orthorhombic WMoN2 (Pnnm) | PET-OMAD-S (machine-learned potential) (remark: doubtful: the cells may differ in a second way, such as a distortion that only some of them made, so their differences needn't come from the stated change) | configurational energy (Cm ordering taken as zero) 9.226 meV/atom
In2SbAs (P1) | PBE+D4 | configurational energy (Cm ordering taken as zero) 1.328 meV/atom
triclinic HfTa2Nb2C5 (P-1), P-1 atomic arrangement | DFT (PBE) (remark: doubtful: it includes the strain energy of another functional's geometry) | configurational energy (Cm ordering taken as zero) -0.887 meV/atom
monoclinic ScInN2 (C2/m) | DFT (PBE) (remark: doubtful: it includes the strain energy of another functional's geometry) | configurational energy (Cm ordering taken as zero) -6.698 meV/atom
triclinic In2GaAlN4 (P1), 56% unlike-species pairs, P1 ordering | DFT (PBEsol) | configurational energy (Cm ordering taken as zero) 0.266 meV/atom
rhombohedral ScAlN2 (R-3m) | BLYP (remark: doubtful: it includes the strain energy of another functional's geometry) | configurational energy (Cm ordering taken as zero) -25.60 meV/atom
orthorhombic InGaAlAs3 (Pmn21) | PBE+D3(BJ) (remark: doubtful: it includes the strain energy of another functional's geometry) | configurational energy (Cm ordering taken as zero) 8.170 meV/atom
orthorhombic GaAlAs2 (Pmn21) | DFT (PBE) (remark: doubtful: it includes the strain energy of another functional's geometry) | configurational energy (Cm ordering taken as zero) -0.262 meV/atom
triclinic Ge2BiSbTe5 (P1), 67% unlike-species pairs, P1 ordering | PBEsol+SOC (remark: doubtful: it includes the strain energy of another functional's geometry) | configurational energy (Cm ordering taken as zero) -3.117 meV/atom
triclinic GST225 (P-1) | HSE03 (remark: doubtful: it includes the strain energy of another functional's geometry) | configurational energy (Cm ordering taken as zero) 1.978 meV/atom
tetragonal Sn5Ge3O8 (P4mm), 50% unlike-species pairs, P4mm ordering | SevenNet-l3i5 (machine-learned potential) (remark: doubtful: it includes the strain energy of another functional's geometry) | configurational energy (Cm ordering taken as zero) 2.548 meV/atom
triclinic InGa3AlN5 (P1), 80% unlike-species pairs, P1 ordering | DFT (PBEsol) (remark: doubtful: it includes the strain energy of another functional's geometry) | configurational energy (Cm ordering taken as zero) -2.335 meV/atom